Computed values

formula	case	functional	remark	result
InAlP2 (P-4m2) with O on 3.12% of the P sites (6.8×10²⁰ cm⁻³)	ordered alloy, periodic array of neutral dopants, at the undoped r2SCAN lattice, no spin-orbit coupling	r²SCAN	not checked against measurements	net magnetic moment per dopant 1 μ_B; local magnetic moment of O 0.08 μ_B; magnetic moment on the nearest neighbors of O 0.24 μ_B
SiGe (F-43m) with Mn on 6.25% of the Ge sites (1.5×10²¹ cm⁻³)	ordered alloy, periodic array of neutral dopants, at the undoped r2SCAN lattice, no spin-orbit coupling	LAK on r²SCAN geometries	not checked against measurements; its carriers are neither clearly free nor bound	net magnetic moment per dopant 3 μ_B; local magnetic moment of Mn 3.56 μ_B; magnetic moment on the nearest neighbors of Mn -0.37 μ_B
Bi-substituted 4H-SiC (P63mc, dopant concentration 3.8×10²⁰ cm⁻³, 0.781% of C positions)	neutral dopant in a periodic supercell, hexagonal site with 4 Si neighbors, undoped r2SCAN lattice parameters, 3m site symmetry, without SOC	TASK on r²SCAN geometries	not checked against measurements; another form is close in energy, and other methods may prefer it; its carriers are neither clearly free nor bound	net magnetic moment per dopant 0.63 μ_B; local magnetic moment of Bi 0.01 μ_B; magnetic moment on the nearest neighbors of Bi 0.06 μ_B
AlN (space group P63mc) doped with 1.3×10²¹ cm⁻³ Ge (2.78% of the Al sublattice)	periodic dopants in charge state q = 0, undoped lattice parameters from r2SCAN, w/o SOC	HSE06 on r²SCAN geometries	not checked against measurements	net magnetic moment per dopant 1 μ_B; local magnetic moment of Ge 0.25 μ_B; magnetic moment on the nearest neighbors of Ge 0.44 μ_B
CdTe (space group F-43m) doped with 4.5×10²⁰ cm⁻³ Cu occupying 3.12% of the Cd sublattice	periodically arranged neutral impurities, cell dimensions from r2SCAN+rVV10 for the undoped crystal, no spin-orbit interaction	TASK on r²SCAN geometries	not checked against measurements	net magnetic moment per dopant 0.54 μ_B; local magnetic moment of Cu 0.13 μ_B; magnetic moment on the nearest neighbors of Cu 0.15 μ_B
ZnO (P63mc) with Tl on 6.25% of the Zn sites (2.6×10²¹ cm⁻³)	periodic array of neutral dopants, at the undoped r2SCAN lattice, no spin-orbit coupling	HSE06 on r²SCAN geometries	not checked against measurements; unreliable, as the coarse k-mesh may polarize the carriers falsely; its carriers are neither clearly free nor bound	net magnetic moment per dopant 0.78 μ_B; local magnetic moment of Tl 0.20 μ_B; magnetic moment on the nearest neighbors of Tl 0.38 μ_B
Te-substituted Si₃Ge (P-4m2, 0.521% of Si atoms replaced, dopant density 1.9×10²⁰ cm⁻³)	ordered alloy, neutral dopant supercell, mm2 site bonded to 2 Si and 2 Ge, cell not relaxed after doping (undoped r2SCAN lattice), no spin-orbit	r²SCAN	not checked against measurements; another form is close in energy, and other methods may prefer it	net magnetic moment per dopant 0.14 μ_B; local magnetic moment of Te 0.00 μ_B; magnetic moment on the nearest neighbors of Te 0.03 μ_B
InGaZnO4 (R3m) with Ce on 11.1% of the Zn sites (1.4×10²¹ cm⁻³)	crystal with Ga and Zn in separate layers, periodic array of neutral dopants, at the undoped r2SCAN lattice, no spin-orbit coupling	TASK on r²SCAN geometries	not checked against measurements	net magnetic moment per dopant 0.94 μ_B; local magnetic moment of Ce 0.88 μ_B; magnetic moment on the nearest neighbors of Ce -0.04 μ_B
ZnSe (space group F-43m) doped with 3.4×10²⁰ cm⁻³ Ga occupying 1.56% of the Zn sublattice	periodic dopants in charge state q = 0, undoped lattice parameters from r2SCAN, w/o SOC	TASK on r²SCAN geometries	not checked against measurements; its carriers are neither clearly free nor bound	net magnetic moment per dopant 0.93 μ_B; local magnetic moment of Ga 0.32 μ_B; magnetic moment on the nearest neighbors of Ga 0.24 μ_B
Zn2SnO4 (P4122) with W on 6.25% of the Zn sites (1.5×10²¹ cm⁻³)	periodic array of neutral dopants, site beside 6 O, at the undoped r2SCAN lattice, site symmetry 2, no spin-orbit coupling	r²SCAN	not checked against measurements	net magnetic moment per dopant 3 μ_B; local magnetic moment of W 2.27 μ_B; magnetic moment on the nearest neighbors of W 0.12 μ_B
F-43m phase of ZnSe with In-for-Zn substitution at 6.25% of the Zn positions (doping level 1.4×10²¹ cm⁻³)	periodic dopants in charge state q = 0, undoped lattice parameters from r2SCAN, w/o SOC	HSE06 on r²SCAN geometries	not checked against measurements; unreliable, as the coarse k-mesh may polarize the carriers falsely; its carriers are neither clearly free nor bound	net magnetic moment per dopant 1 μ_B; local magnetic moment of In 0.31 μ_B; magnetic moment on the nearest neighbors of In 0.36 μ_B
2H-WSe2 (P63/mmc) with F on 6.25% of the Se sites (2.0×10²¹ cm⁻³)	bulk layered crystal, periodic array of neutral dopants, at the undoped r2SCAN+rVV10 lattice, site symmetry m, no spin-orbit coupling	LAK on r²SCAN+rVV10 geometries	not checked against measurements; another form is close in energy, and other methods may prefer it	net magnetic moment per dopant 1 μ_B; local magnetic moment of F 0.05 μ_B; magnetic moment on the nearest neighbors of F 0.90 μ_B
γ-InSe (R3m) with Zn on 6.25% of the In sites (1.1×10²¹ cm⁻³)	bulk layered crystal, periodic array of neutral dopants, site beside 3 Se and 1 In (in its layer's lower half, along z), at the undoped r2SCAN+rVV10 lattice, site symmetry 3m, no spin-orbit coupling	TASK on r²SCAN+rVV10 geometries	not checked against measurements; another form is close in energy, and other methods may prefer it	net magnetic moment per dopant 0.27 μ_B; local magnetic moment of Zn 0.01 μ_B; magnetic moment on the nearest neighbors of Zn 0.08 μ_B
3C-SiC (F-43m) with In on 3.7% of the C sites (1.8×10²¹ cm⁻³)	periodic array of neutral dopants, at the undoped r2SCAN lattice, site symmetry -43m	r²SCAN	not checked against measurements	net magnetic moment per dopant 0.91 μ_B